* Bi3InMo2O12 in C2/c, 600 K: DFT (r2SCAN) single-grain lattice thermal conductivity κ_l (a axis, 100 nm grain) 1.0 W/m-K, b-axis lattice thermal conductivity of a single 100 nm grain 0.84 W/m-K, grain-interior phonon thermal conductivity parallel to c at 100 nm grain size 1.2 W/m-K
* AgCrSnSe2S2 in Imm2, 600 K: DFT (r2SCAN) single-grain lattice thermal conductivity κ_l (a axis, 100 nm grain) 0.91 W/m-K, b-axis lattice thermal conductivity of a single 100 nm grain 1.1 W/m-K, grain-interior phonon thermal conductivity parallel to c at 100 nm grain size 0.86 W/m-K